Calculated properties

formula & symmetry & case & theory & result \\
\hline
monoclinic NiZrHfP & #6 & - & DFT (LDA) & density of electronic states g(E) within roughly 0.2 eV on either side of the Fermi level 0.659 states/eV per atom \\
trigonal AlMoTiC & #164 & +2% (0001) biaxial strain & DFT-PBE & density of electronic states g(E) within roughly 0.2 eV on either side of the Fermi level 0.297 states/eV per atom \\
hexagonal InAu$_2$ & #194 & 15 GPa & TPSS & density of electronic states g(E) within roughly 0.2 eV on either side of the Fermi level 0.206 states/eV per atom \\
Co4HfZrSi4 & C2/m & - & DFT (LDA) & density of electronic states g(E) within roughly 0.2 eV on either side of the Fermi level 0.542 states/eV per atom \\
tetragonal Al$_2$RhRu & #123 & - & PW91 & density of electronic states g(E) within roughly 0.2 eV on either side of the Fermi level 0.387 states/eV per atom; mean Fermi speed 5.944 10⁵ m/s \\
rhombohedral SnSTe & #160 & - & r2SCAN+D3(BJ) & density of electronic states g(E) within roughly 0.2 eV on either side of the Fermi level 0.623 states/eV per atom; mean Fermi speed 6.037 10⁵ m/s \\
orthorhombic ordered NiIn$_{0.5}$Al$_{1.5}$ & #42 & - & DFT-PBEsol & density of electronic states g(E) within roughly 0.2 eV on either side of the Fermi level 0.433 states/eV per atom \\
LiAuGa2 & Fm-3m & on the lattice of LiIrGa2 & DFT-PBEsol & density of electronic states g(E) within roughly 0.2 eV on either side of the Fermi level 0.211 states/eV per atom; mean Fermi speed 10.79 10⁵ m/s; arithmetic mean of the Voigt and Reuss shear moduli 24.82 GPa; VRH-averaged elastic modulus E 70.80 GPa; c$_{11}$ 163.9 GPa; c$_{12}$ 158.1 GPa \\